Calculated properties

crystal & space group & method & remark & result \\
\hline
hexagonal AuEuSb & P63/mmc & r2SCAN+rVV10 & metallic, and in good metals electrons carry most of the heat & ratio of bulk to shear moduli (K/G) 1.92; longitudinal sound velocity 3.21 km/s; transverse acoustic velocity 1.78 km/s; Debye-averaged speed of sound 1.98 km/s; Debye temperature θD 199 K; minimum phonon thermal conductivity 0.43 W/m-K \\
Zn2ScO2(PO4) & C2/c & r2SCAN & - & effective mass mn* for electrons 12° away from [101] 0.45 m_0; effective mass mn* for electrons 22° away from [10−1] 0.46 m_0; electron effective mass along the b axis 0.51 m_0 \\
HgSe & P42/mnm & r2SCAN+rVV10 & - & percentage of solar radiation absorbed by an opaque slab 72 %; daylight transmittance of a 10 nm film 54 %; width of the hyperbolic region 0.00 eV; interband ε2 averaged over 800–2500 nm 3.7 \\
ScTaNi2Pt4 & Pmm2 & r2SCAN & - & Sc 3d PDOS per atom integrated over occupied states 1.9; centroid of the occupied Sc 3d PDOS (EF = 0) -2.87 eV; Ta 5d PDOS per atom integrated over occupied states 3.9; centroid of the occupied Ta 5d PDOS (EF = 0) -3.39 eV; Ni 3d PDOS per atom integrated over occupied states 8.8; centroid of the occupied Ni 3d PDOS (EF = 0) -1.68 eV \\
orthorhombic IrSm3 & Pnma & r2SCAN & - & V/N 28.5 Å^3/atom \\
tetragonal Ir2Fe & I4/mmm & r2SCAN & - & ΔHf -0.07 eV atom⁻¹ \\
Ni3Sb2Te2 & C2/m & r2SCAN & - & density of states at the Fermi energy 0.55 per eV per atom \\
rhombohedral Ga5Mo & R-3c & r2SCAN & - & density of states at the Fermi energy 0.21 per eV per atom \\